## KNa(HNO3)4(NO3)2 (space group P1, no. 1)
DFT-HSE06 results
computed Eg: 4.92 eV

## Nd2GaAlO6 (space group P21/c)
DFT-HSE06 results
remark: 4f levels left out
computed Eg: 6.23 eV